First-principles data

| formula | symmetry | method | average volume per atom [Å³/atom] |
|---|---|---|---|
| Sc4Co6InGa | P-3m1 | PBEsol | 14.2 |
| trigonal LiNi2Cu9 | P-3m1 | HSE06 | 11.7 |